DFT results

Task: estimate the DFT (r2SCAN) result for MnNi3Al4 (space group No. 47).
Answer: mean Bader atomic volume of manganese 16.9 Å3, mean Bader atomic volume of nickel 17.8 Å3 and mean Bader atomic volume of aluminum 6.8 Å3

Task: estimate the r²SCAN+U result for Hg2MoF5 (space group No. 12).
Answer: mean Bader atomic volume of mercury 28.9 Å3, mean Bader atomic volume of molybdenum 10.9 Å3 and mean Bader atomic volume of fluorine 15.8 Å3